First-principles data

## Pd5HgP (001) (space group #123), slab: large
learned potential, on a structure that it relaxed and DFT didn't results
ML-potential ΔE_ads(OH) on the ML-relaxed, not DFT-relaxed, structure: 0.58 eV

## Au2GaTe3 (110) (space group #9)
learned potential, on a structure that it relaxed and DFT didn't results
ML-potential ΔE_ads(OH) on the ML-relaxed, not DFT-relaxed, structure: 0.57 eV

## Hf3Cr2Ga6 (011) (space group #59)
learned potential, on a structure that it relaxed and DFT didn't results
ML-potential ΔE_ads(OH) on the ML-relaxed, not DFT-relaxed, structure: -1.93 eV

## CaPd2Au4 (space group I4/mmm), (110) surface, slab: large
learned potential, on a structure that it relaxed and DFT didn't results
ML-potential ΔE_ads(OH) on the ML-relaxed, not DFT-relaxed, structure: -0.14 eV